Calculated properties

A gallium-for-silicon substitution (Ga_Si) in MnP-type NiSi [#62] (1 out of 16) was studied in DFT-PBEsol, where its lattice parameter a equals 5.117 Å, its unit-cell edge length b equals 3.356 Å, its c-axis lattice parameter equals 5.529 Å, its average bond length at the dopant site (8 nearest neighbors) equals 2.471 Å and its change in cell volume per atom equals 0.604 %.

Within RPBE, Sb substituting for S (site 6 of 10) in a sheet of Hf2ZrNb2S10 (10% Sb) (remark: doubtful) is found to have an E_vac − EF of 5.24 eV.

the WC-type NbN(11-20) surface [#187] (13.2 Å thick) was studied in PW91, where its average DOS within approximately ±0.2 eV of the Fermi level equals 0.390 states/eV per atom.

Within DFT-PBEsol, the (010) surface of CoB [Cmcm] (10.7 Å film) is found to have an E_vac − EF of 5.17 eV.